Computed values

crystal; system; functional; remark; result
glassy InGaZnO₄; "In atom (neighbours O at 2.08, 2.09, 2.13, 2.20 and 2.27 Å; nearest metal Zn at 3.11 Å; 2.35 Å from the defect) at an O vacancy (charge +2; the missing O was bonded to 3 In and 1 Zn; nearest metals In at 2.2 Å, In at 2.4 Å, Zn at 2.5 Å, In at 2.5 Å and Zn at 3.1 Å)"; r2SCAN; "such values missed their lab check, which had only other elements; a learned potential made the glass"; "¹¹⁵In NMR quadrupolar coupling parameter C_Q 193 MHz; EFG asymmetry parameter η 0.13"
glassy In₂O₃; In atom (bonded to 5 O at 2.06 to 2.25 Å), melt-quench model no. 4, without defects; HSE06 on r2SCAN geometries; "such values missed their lab check, which had only other elements; a learned potential made the glass"; ¹¹⁵In NMR quadrupolar coupling parameter C_Q 278 MHz
amorphous In-Ga-Zn oxide (In:Ga:Zn = 2:1:1); "In atom (bonded to 4 O and 1 H; to 5 O without the defect; 1.92 Å from the defect) at an O vacancy holding one H (charge -1; as H on metal; the missing O was bonded to 3 In and 1 Zn; nearest metals Zn at 1.8 Å, In at 2.2 Å, In at 2.7 Å, In at 2.8 Å and In at 3.4 Å)"; r2SCAN; "such values missed their lab check, which had only other elements; a learned potential made the glass; it may ionize in a larger cell; metals trap two of the electrons, and in HSE06 such forms are almost never as stable as charge +1"; "¹¹⁵In NMR quadrupolar coupling parameter C_Q -175 MHz; EFG asymmetry parameter η 0.71"
amorphous In-Ga-Zn oxide (In:Ga:Zn = 10:1:1); "In atom (bonded to 6 O; 2.56 Å from the defect) at interstitial H (charge +1; as a hydroxyl; nearest metals Zn at 2.2 Å, In at 2.6 Å, In at 2.7 Å, In at 2.8 Å and In at 2.9 Å)"; HSE06 on r2SCAN geometries; "such values missed their lab check, which had only other elements; a learned potential made the glass"; ¹¹⁵In NMR quadrupolar coupling parameter C_Q 207 MHz